Formula; Symmetry; Method; Cell volume per atom [Å3/atom]
Hf3 S5 Se1; #146; PBE+D3(BJ); 22